Computed values

orthorhombic AgCu2Sn intermetallic in Cmcm, (001) facet, 4.4 Å film by BLYP => work function 3.99 eV
Pd3P (palladium phosphide), thin film exposing the (010) face, about 7 Å thick by PBEsol => work function 4.81 eV
rocksalt NbC(001) surface in Fm-3m, 6.7 Å film by PBE => work function 3.49 eV [experiment: NbC (Fm-3m): work function 3.8 eV]
cubic Ti2MoAl intermetallic in Fm-3m, (110) facet, 6.7 Å film by PBEsol => work function 4.55 eV
L10 FeNi(110) surface, 7.0 Å film by PBEsol => work function 4.73 eV
orthorhombic PbSiGe2(100) surface in Pmn21, 10.5 Å film by PBE => work function 4.53 eV
AuAg3 intermetallic, thin film exposing the (0001) face, about 10 Å thick by PBEsol => work function 4.70 eV
Cr, (111) film, about 11 Å thick by PBEsol => work function 4.21 eV